Simulation summary

Crystal  Case  Functional  Remark  Result
the reaction MoCl4* → MoCl3* + Cl* on Mo(110) precovered with 5.3 H per nm²  1.12 nm² cell  harmonic transition-state theory on optB88-vdW//rev-vdW-DF2  the same calculation in rev-vdW-DF2 missed its lab check on clean surfaces' barriers; it may split as it lands; the barrier may be too low, as DFT didn't follow the whole path; may be too fast, as any rise to the separated fragments isn't counted  log10 of the forward rate constant in s⁻¹ at 200 °C 9.3; log10 of the forward rate constant in s⁻¹ at 300 °C 9.8; log10 of the forward rate constant in s⁻¹ at 400 °C 10.2
reaction NbHCp2* → NbCp2* + H* on Si-terminated NbSi2(10-12)  -  harmonic transition-state theory on RPBE//rev-vdW-DF2  the surface itself rearranges; the barrier may be far too high, as the path may not begin at the reactant's lowest pose  log10 of the forward rate constant in s⁻¹ at 200 °C 1.8; log10 of the forward rate constant in s⁻¹ at 300 °C 3.8; log10 of the forward rate constant in s⁻¹ at 400 °C 5.2; log₁₀(k_−1/s⁻¹), reverse step, per site with θ = 1 for each reacting adsorbate, T = 300 °C 5.8
BCl2* dissociation to BCl* + Cl* at the (111) surface of nickel  -  harmonic transition-state theory on rev-vdW-DF2  this method missed its lab check on barriers  log10 of the forward rate constant in s⁻¹ at 200 °C 11.4; log10 of the forward rate constant in s⁻¹ at 300 °C 11.5; log10 of the forward rate constant in s⁻¹ at 400 °C 11.7; log₁₀(k_−1/s⁻¹), reverse step, per site with θ = 1 for each reacting adsorbate, T = 300 °C 3.9
WCl5* dissociation to WCl4* + Cl* at the (110) surface of tungsten  -  harmonic transition-state theory on rev-vdW-DF2  this method missed its lab check on barriers; it probably has a faster way to split  log10 of the forward rate constant in s⁻¹ at 200 °C 11.7; log10 of the forward rate constant in s⁻¹ at 300 °C 11.9; log10 of the forward rate constant in s⁻¹ at 400 °C 12.0; log₁₀(k_−1/s⁻¹), reverse step, per site with θ = 1 for each reacting adsorbate, T = 300 °C 4.5; log₁₀ of the surface reaction probability per collision from the gas phase at 300 °C 0.0
reaction Ru(EtCp)2* + O* → Ru(cyclo[C(CHCH3)CHCHCHCH])(EtCp)* + OH* on Ru(0001)  -  harmonic transition-state theory on RPBE//rev-vdW-DF2  no saddle, and the path may rise further  log10 of the forward rate constant in s⁻¹ at 200 °C, per site at unit coverages -2.7; log10 of the forward rate constant in s⁻¹ at 300 °C, per site at unit coverages 0.0; log10 of the forward rate constant in s⁻¹ at 400 °C, per site at unit coverages 2.0; log₁₀(k_−1/s⁻¹), reverse step, per site with θ = 1 for each reacting adsorbate, T = 300 °C -2.3
CCCC_ad → 2 C2_ad on Ni/Si-terminated NiSi(111)  -  harmonic transition-state theory on r²SCAN+rVV10//rev-vdW-DF2  the same calculation in rev-vdW-DF2 missed its lab check on barriers; the saddle has no imaginary mode on a rigid slab  log10 of the forward rate constant in s⁻¹ at 200 °C -2.6; log10 of the forward rate constant in s⁻¹ at 300 °C 0.3; log10 of the forward rate constant in s⁻¹ at 400 °C 2.3; log₁₀(k_−1/s⁻¹), reverse step, per site with θ = 1 for each reacting adsorbate, T = 300 °C -2.5
reaction Rh(EtCp)* → Rh(cyclo[C(CHCH3)CHCHCHCH])* + H* on Rh(111) precovered with 4.0 N per nm²  slab cell with a surface area of 1.01 nm²  harmonic transition-state theory on rev-vdW-DF2  this method missed its lab check on clean surfaces' barriers  log10 of the forward rate constant in s⁻¹ at 200 °C 3.1; log10 of the forward rate constant in s⁻¹ at 300 °C 4.7; log10 of the forward rate constant in s⁻¹ at 400 °C 5.9; log₁₀(k_−1/s⁻¹), reverse step, per site with θ = 1 for each reacting adsorbate, T = 300 °C 7.8
dissociation of adsorbed CHOH into adsorbed HCO and an adsorbed H atom on Si-terminated IrSi(011) (axes b < a < c)  -  harmonic transition-state theory on optB88-vdW//rev-vdW-DF2  the same calculation in rev-vdW-DF2 missed its lab check on barriers  log10 of the forward rate constant in s⁻¹ at 200 °C 5.8; log10 of the forward rate constant in s⁻¹ at 300 °C 6.9; log10 of the forward rate constant in s⁻¹ at 400 °C 7.7; log₁₀(k_−1/s⁻¹), reverse step, per site with θ = 1 for each reacting adsorbate, T = 300 °C 0.4
elementary step Ti(C2H4)Cl3* → TiCl3* + C2H4* on Al-terminated γ-phase TiAl(110)  -  harmonic transition-state theory on r²SCAN+rVV10//rev-vdW-DF2  the same calculation in rev-vdW-DF2 missed its lab check on barriers; the slab's lower magnetic state isn't used  log10 of the forward rate constant in s⁻¹ at 200 °C 5.8; log10 of the forward rate constant in s⁻¹ at 300 °C 7.1; log10 of the forward rate constant in s⁻¹ at 400 °C 8.0
the reaction Ir(CF3C(O)CC(CF3)O)* → Ir* + CF3C(O)CC(CF3)O* on Ir(211)  -  harmonic transition-state theory on optB88-vdW//rev-vdW-DF2  the same calculation in rev-vdW-DF2 missed its lab check on barriers; the barrier may be too low, as DFT didn't follow the whole path  log10 of the forward rate constant in s⁻¹ at 200 °C 3.5; log10 of the forward rate constant in s⁻¹ at 300 °C 5.2; log10 of the forward rate constant in s⁻¹ at 400 °C 6.3; log₁₀(k_−1/s⁻¹), reverse step, per site with θ = 1 for each reacting adsorbate, T = 300 °C 4.9
the reaction Ta(CH3O)2* + H* → Ta(CH3O)* + CH3OH* on N-terminated ε-TaN(10-11)  -  harmonic transition-state theory on optB88-vdW//rev-vdW-DF2  the same calculation in rev-vdW-DF2 missed its lab check on barriers; the saddle is only one stage's, and another may be higher; DFT didn't follow the whole path  log10 of the forward rate constant in s⁻¹ at 200 °C, per site at unit coverages -17.1; log10 of the forward rate constant in s⁻¹ at 300 °C, per site at unit coverages -11.6; log10 of the forward rate constant in s⁻¹ at 400 °C, per site at unit coverages -7.7; log₁₀(k_−1/s⁻¹), reverse step, per site with θ = 1 for each reacting adsorbate, T = 300 °C 4.1
the reaction SiH3SiHSiH3* → SiH3SiH* + SiH3* on Si/Ti-terminated C54-TiSi2(131) (axes a < b < c)  -  harmonic transition-state theory on rev-vdW-DF2  this method missed its lab check on barriers; the saddle has no imaginary mode on a rigid slab; the barrier may be too low, as DFT didn't follow the whole path  log10 of the forward rate constant in s⁻¹ at 200 °C 12.2; log10 of the forward rate constant in s⁻¹ at 300 °C 12.3; log10 of the forward rate constant in s⁻¹ at 400 °C 12.4
reaction Sc(N(CH3)2)3* → Sc(N(CH3)2)2* + N(CH3)2* on Al/Sc-terminated Al3Sc(111)  -  harmonic transition-state theory on rev-vdW-DF2  this method missed its lab check on barriers  log10 of the forward rate constant in s⁻¹ at 200 °C 6.0; log10 of the forward rate constant in s⁻¹ at 300 °C 7.3; log10 of the forward rate constant in s⁻¹ at 400 °C 8.3; log₁₀(k_−1/s⁻¹), reverse step, per site with θ = 1 for each reacting adsorbate, T = 300 °C 8.7; log₁₀ of the surface reaction probability per collision from the gas phase at 300 °C 0.0
surface reaction Mo(NH2)I2(ads) → MoI2(ads) + NH2(ads) on Mo/N-terminated β-Mo2N(001)  -  harmonic transition-state theory on r²SCAN+rVV10//rev-vdW-DF2  the same calculation in rev-vdW-DF2 missed its lab check on barriers; the program warned about an electronic state; the barrier may be far too high, as the path may not begin at the reactant's lowest pose  log10 of the forward rate constant in s⁻¹ at 200 °C 4.6; log10 of the forward rate constant in s⁻¹ at 300 °C 6.2; log10 of the forward rate constant in s⁻¹ at 400 °C 7.3; log₁₀(k_−1/s⁻¹), reverse step, per site with θ = 1 for each reacting adsorbate, T = 300 °C 9.5
the reaction Al(CH2CHCH2)I2* → Al(CH2CHCH2)I* + I* on Al/Rh-terminated RhAl(110)  -  harmonic transition-state theory on r²SCAN+rVV10//rev-vdW-DF2  the same calculation in rev-vdW-DF2 missed its lab check on barriers  log10 of the forward rate constant in s⁻¹ at 200 °C 12.6; log10 of the forward rate constant in s⁻¹ at 300 °C 12.5; log10 of the forward rate constant in s⁻¹ at 400 °C 12.5; log₁₀(k_−1/s⁻¹), reverse step, per site with θ = 1 for each reacting adsorbate, T = 300 °C 11.4; log₁₀ of the surface reaction probability per collision from the gas phase at 300 °C 0.0
the reaction Al(CH3CH(CH2)CH3)F2* → AlF2* + CH3CH(CH2)CH3* on Al-terminated Al3Ti(110)  -  harmonic transition-state theory on rev-vdW-DF2  this method missed its lab check on barriers; an earlier saddle may be higher; no saddle was found on the path  log10 of the forward rate constant in s⁻¹ at 200 °C 8.1; log10 of the forward rate constant in s⁻¹ at 300 °C 9.2; log10 of the forward rate constant in s⁻¹ at 400 °C 9.9; log₁₀(k_−1/s⁻¹), reverse step, per site with θ = 1 for each reacting adsorbate, T = 300 °C 13.1; log₁₀ of the surface reaction probability per collision from the gas phase at 300 °C 0.0